Calculated properties

Within PET-OMAD-S (machine-learned potential), Ti on the Ta site (Ti_Ta) in 1T-tantalum disulfide (1-in-9 replacement) (remark: doubtful: it includes the strain energy of another functional's geometry) is found to have a substitution energy E_sub of -0.86 eV.
BaSr2Pd (space group Cmcm, no. 63) was studied in r2SCAN, where its electronic density of states near the Fermi level (within about 0.4 eV) equals 0.717 states/eV per atom.
Measurements on SnS2 (P-3m1) find a band gap of 2.28 eV (single crystal, 300 K, indirect, XPS and IPES). Within DD-RSH-CAM, SnS2 (tin disulfide) (space group Fd-3m, no. 227) is found to have a computed widest band gap in the vicinity of the Fermi level of 2.536 eV and a computed occupied-unoccupied gap of 2.536 eV.
Within PBEsol, a (100) slab of Cr5Mn (~13 Å thick ({100} of the parent cubic lattice)) (remark: doubtful) is found to have a total magnetic moment per atom of 0.45 μB per atom.
Within r2SCAN, Yb2FeS4 (space group I4_1/amd, no. 141) is found to have an electronic density of states near the Fermi level (within about 0.4 eV) of 0.945 states/eV per atom, a spin polarisation in the vicinity of the Fermi level of 15.56 % and a maximum local spin moment of 3.683 μ_B.
In3GaSe4 (space group Cm, no. 8) was studied in HSE06+D3(BJ), where its computed widest band gap in the vicinity of the Fermi level equals 1.268 eV and its computed occupied-unoccupied gap equals 1.268 eV.
Within PBEsol, a Ta6RhPt5(001) slab (space group Immm, no. 71) (17.8 Å slab) is found to have a surface energy of 2.88 J m-2.
Within HSEsol, Co5CuGa4 (space group P4/mmm, no. 123) is found to have a total magnetic moment per atom of 0.60 μB per atom.
Within PBEsol, a BaVAsO6(11-20) slab (space group P312, no. 149) (7.5 Å slab) is found to have a surface energy of 0.55 J m-2.
Cd2Hg3Se2TeS2 (space group Pm, no. 6) was studied in r2SCAN, where its energy of mixing ΔE_mix (reference states: Cd2Hg3Se2Te3 and Cd2Hg3Se2S3, both in space group R3m) equals 16.95 meV/atom.
Gd on the Hf site (Gd_Hf) in cotunnite hafnia (25% Gd doping) was studied in PBEsol, where its total magnetization of the cell equals 6 μ_B and its maximum local spin moment equals 6.787 μ_B.
Ni2GaSi (space group P4/mmm) was studied in MACE-MPA-0 (machine-learned potential), where its lowest zone-center optical phonon frequency (negative if imaginary) equals 113.4 1/cm.
Within PET-OMat-S (machine-learned potential), CsBiN (space group C2/m) (remark: doubtful: it relaxed to a cell whose proportions differ from the given one's by over 8%) is found to have a ΔHf of -0.28 eV atom⁻¹.
CaHgO2 (space group C2/m, no. 12) was studied in HSE06, where its isotropic shear modulus μ (Hill approximation) equals 20.40 GPa, its aggregate Young's modulus Y (VRH) equals 55.96 GPa, its Hill-averaged Poisson ratio equals 0.371, its longitudinal acoustic velocity (polycrystalline average) equals 3.923 km s⁻¹, its polycrystalline shear wave velocity equals 1.774 km s⁻¹ and its Debye temperature from elastic wave velocities equals 229.6 K.
Within PBEsol, a MgCdTe2(110) slab (space group Pmc2_1, no. 26) (7.9 Å slab) is found to have a surface energy of 0.28 J m-2.
a Sc2Cu2In(100) slab (space group P4/mbm, no. 127) (7.1 Å slab) was studied in r2SCAN, where its average nearest-neighbor distance equals 2.617 Å, its geometric slab thickness excluding atomic radii equals 5.676 Å and its minimum interatomic distance equals 2.494 Å.